PBE0 gives Hg2SSe (P3m1) (-1% uniaxial strain along [0001]) a calculated E_gap of 0.5 eV.
HSE06 gives hexagonal barium zirconium selenide (P63/mmc, hexagonal) (under 3 GPa pressure) a calculated smallest direct gap of 0.152 eV.
revTPSS predicts that TeSe (F-43m, cubic) has a near-Fermi-level density of states (DOS, window half-width ≈ 0.2 eV) of 0.969 states/eV per atom and a ⟨v_F⟩ of 4.790 10⁵ m/s.
PET-OMAD-S (machine-learned potential) predicts that the sodium gold rhenium oxide NaAuRe2O8 (I-4, tetragonal) (under 1.5 GPa pressure) has a mean atomic volume of 13 Å^3/atom.